Simulation summary

Crystal & Case & Theory & Remark & Result \\
\hline
perovskite-type SrTiO3/SrHfO3 superlattice with (110) interfaces & cation planes per layer: 1 and 3, stress: zero, space group: P21, axes: pseudocubic with a ≤ b & PBEsol on r²SCAN+rVV10 geometries & not checked against measurements & mean Z*aa(Sr) 2.52 e; average Born effective charge of Sr along the b axis 2.53 e; mean cc component of the Born effective charge tensor of Sr 2.50 e; mean Z*aa(Ti) 5.85 e; average Born effective charge of Ti along the b axis 5.82 e; mean cc component of the Born effective charge tensor of Ti 5.29 e \\
RP-structured Sr4Hf3O10 & (001) film coherently strained by 0% in plane, P21/c, undistorted RP cell frame with a ≤ b & PBEsol on r²SCAN+rVV10 geometries & not checked against measurements; the Ruddlesden-Popper cell can't hold tilts that may lower it & mean Z*aa(Sr) 2.44 e; average Born effective charge of Sr along the b axis 2.44 e; mean cc component of the Born effective charge tensor of Sr 2.59 e; mean Z*aa(Hf) 5.67 e; average Born effective charge of Hf along the b axis 5.67 e; mean cc component of the Born effective charge tensor of Hf 5.37 e \\